DFT-r2SCAN predicts that ordered Zr$_{0.5}$Ti$_{0.5}$O$_{2}$ in P2$_{1}$, no. 4 has a cell parameter a of 4.984 Å, a b-axis lattice constant of 5.069 Å, a c lattice constant of 5.158 Å, a density of 5.241 g/cm^3, a mean NN distance of 1.992 Å and a lattice angle β of the conventional cell of 99.11 degrees. Experimentally, Zr0.5Ti0.5O2 (orthorhombic, Pbcn) has a density of 5.15 g/cm³ (theoretical density from unit cell).
DFT-PBE predicts that AsNbPTa in Pmm2, no. 25 has a cell parameter a of 3.396 Å, a b-axis lattice constant of 3.409 Å and a c lattice constant of 11.60 Å.
DFT-PBEsol predicts that the $\mathrm{Li_{Cu}}$ defect in AgCuIn$_{4}$ in I422, no. 97 (1-in-4 replacement) has a cell parameter a of 6.763 Å, a c lattice constant of 5.426 Å, a doped-site bond distance d$_{avg}$, averaged over the 10 nearest neighbours of 2.889 Å and a relative change in volume per atom of 1.069 %.
DFT-PBEsol gives CSnTeZn in R3m, no. 160 a cell parameter a of 3.772 Å, a c lattice constant of 20.85 Å, a density of 6.276 g/cm^3, a mean NN distance of 2.308 Å and a min. internuclear distance of 2.104 Å.
DFT-PBEsol gives Sn$_{3}$Te$_{8}$Zr in R$\bar{3}$m, no. 166 a cell parameter a of 8.069 Å and a c lattice constant of 19.76 Å.
DFT-PBE gives the $\mathrm{Cu_{Mg}}$ defect (site 2 of 2) in CdMg$_{2}$S$_{6}$Zn$_{3}$ in P3m1, no. 156 (1-in-6 replacement) a cell parameter a of 3.940 Å, a c lattice constant of 19.48 Å, a doped-site bond distance d$_{avg}$, averaged over the 4 nearest neighbours of 2.324 Å and a relative change in volume per atom of -1.334 %.
DFT-r2SCAN gives C$_{2}$NTaZr$_{2}$ in I4/mmm, no. 139 a cell parameter a of 3.258 Å and a c lattice constant of 13.73 Å.
rev-vdW-DF2 predicts that O$_{2}$Si in I4/mcm, no. 140 has a cell parameter a of 5.656 Å and a c lattice constant of 4.744 Å.
DFT-r2SCAN predicts that the $\mathrm{Y_{La}}$ defect (site 1 of 2) in La$_{2}$NbO$_{8}$Ta in P2, no. 3 (1-in-4 replacement) has a cell parameter a of 5.257 Å, a b-axis lattice constant of 5.651 Å, a c lattice constant of 5.447 Å, a doped-site bond distance d$_{avg}$, averaged over the 8 nearest neighbours of 2.421 Å and a relative change in volume per atom of -2.738 %.
DFT-PBE gives the $\mathrm{Ta_{W}}$ defect in h-O$_{3}$W in P6/mmm, no. 191 (Ta doping level: 11.1%) a cell parameter a of 7.490 Å, a c lattice constant of 3.850 Å, a doped-site bond distance d$_{avg}$, averaged over the 6 nearest neighbours of 1.976 Å and a relative change in volume per atom of 1.027 %.
DFT-PBEsol gives LiO$_{4}$Ti$_{2}$ in I4$_{1}$/amd, no. 141 a cell parameter a of 5.910 Å and a c lattice constant of 8.358 Å.
DFT-PBEsol gives orthorhombic GeNi$_{2}$ a cell parameter a of 5.047 Å, a b-axis lattice constant of 3.788 Å, a c lattice constant of 7.184 Å, a density of 9.191 g/cm^3, a mean NN distance of 2.359 Å and a min. internuclear distance of 2.343 Å.
PBE+D3(BJ) gives the $\mathrm{Ga_{Sn}}$ defect in S$_{2}$Se$_{2}$SnZr in P3m1, no. 156 (1-in-4 replacement) a cell parameter a of 3.675 Å, a c lattice constant of 11.65 Å, a doped-site bond distance d$_{avg}$, averaged over the 6 nearest neighbours of 2.509 Å and a relative change in volume per atom of -3.592 %.
r2SCAN+D3(BJ) gives W-site vanadium in ordered W$_{0.5}$Mo$_{0.5}$S$_{2}$ in P$\bar{6}$m2, no. 187 (1-in-4 replacement) a cell parameter a of 3.176 Å, a c lattice constant of 12.17 Å, a doped-site bond distance d$_{avg}$, averaged over the 6 nearest neighbours of 2.353 Å and a relative change in volume per atom of -1.125 %.
DFT-PBEsol gives rhombohedral GaLaO$_{3}$ in R$\bar{3}$c, no. 167 a cell parameter a of 5.528 Å and a c lattice constant of 13.28 Å. Experimentally, it has a = 5.579, c = 13.54 Å (high-temperature, LaAlO3 type, high-temperature phase, hexagonal axes).
DFT-PBE predicts that a (001) slab of Pd (around 10 Å in thickness) has a cell parameter a of 2.786 Å, a mean NN distance of 2.768 Å and a thickness t measured between outermost atomic centres of 7.798 Å.